Simulation summary

V₅InB₂ (Immm, No. 71) by GGA-PBEsol -> density of states within about 0.4 eV of the Fermi energy 0.645 states/eV per atom, polycrystalline shear modulus in the Voigt-Reuss-Hill approximation 67.62 GPa, Young's modulus (Voigt–Reuss–Hill average) 180.3 GPa, max. Γ phonon freq. (computed cell) 679.8 cm^-1, polycrystalline Poisson's ratio ν (Hill average) 0.333, polycrystalline longitudinal elastic wave velocity vl 6.469 km/s